* amorphous InGaZnO4 (cooled at 3 K/ps), Zn atom (neighbours O at 1.94, 2.04 and 2.06 Å; nearest metal Ga at 2.88 Å; 1.97 Å from the defect) at an O vacancy (charge +1; the missing O was bonded to 1 In, 1 Ga and 2 Zn; nearest metals Ga at 1.9 Å, Zn at 2.0 Å, Zn at 2.3 Å, In at 2.5 Å and Zn at 3.0 Å): HSE06 on r²SCAN geometries (remark: not checked against measurements; a learned potential made the glass; the isotropic part lacks core polarization; this form is never the stable one in HSE06) isotropic HFCC of ⁶⁷Zn 139 MHz, zinc-67 principal hyperfine parameter A of smallest magnitude 131 MHz, ⁶⁷Zn hyperfine principal value (intermediate in magnitude) 133 MHz, principal value of A(⁶⁷Zn) with the largest magnitude 152 MHz